First-principles data

MoPtPd in Imm2, #44 by DFT-HSE06 => calculated band gap E$_g$ 0.00 eV
VPd in P4/nmm, #129 by rMS-RPBEl => calculated band gap E$_g$ 0.00 eV
InSeS in P2$_1$/c, #14, neutral O in an interstitial position (O$_\text{i}$), 24-atom simulation cell by DFT-r2SCAN => maximum host-atom displacement Δr$_{max}$ 0.456 Å
TaWSi$_4$ in P4/mmm, #123 by SOGGA => density of states within about 0.2 eV of the Fermi energy 0.210 states/eV per atom
InBiO$_4$ in P2/c, #13, neutral In-on-Bi antisite (In$_\text{Bi}$), 24-atom simulation cell by DFT-r2SCAN => total magnetization of the cell 2 μB, maximum site-projected spin moment 0.739 μB
B2 CoSi, substitutional In on the Co site (In$_\text{Co}$), 12.5% In-doped by DFT (LDA) (remark: doubtful) => total magnetization of the cell 0.000 μB
MnNiZn$_6$ in P4/mmm, #123, neutral Mn vacancy (V$_\text{Mn}$), 32-atom simulation cell by DFT-r2SCAN => density of states within about 0.4 eV of the Fermi energy 0.327 states/eV per atom, spin polarisation of the electronic states near the Fermi level -11.58 %, total magnetization of the cell 10.02 μB, maximum site-projected spin moment 3.696 μB
MgMnBi$_2$S$_4$Br$_2$ in C2/m, #12, (110) facet, slab thickness = 11.1 Å by r2SCAN+rVV10 (remark: not the ground state) => ionization potential 5.58 eV
Ti$_4$CuSi$_4$ in C2/m, #12, (010) facet, slab thickness = 5.4 Å by SG4 => work function Φ 4.02 eV
ZrNb$_3$N$_4$ in P-6m2, #187, substitutional P on the N site (P$_\text{N}$) (next to 6 Nb), 1 out of 16 by DFT-r2SCAN => unit cell dimension a 3.049 Å, length of lattice vector c 11.24 Å, average distance from the dopant site to its 6 nearest neighbors 2.357 Å, change in cell volume per atom 3.199 %
RbSr$_2$O$_6$I in R-3, #148, substitutional Br on the I site (Br$_\text{I}$), 1 out of 4 by DFT-PBEsol => energy of substitution 4.34 eV
Os$_4$Ga in I4/m, #87 by DFT-PBEsol => ΔE$_f$ 0.24 eV/atom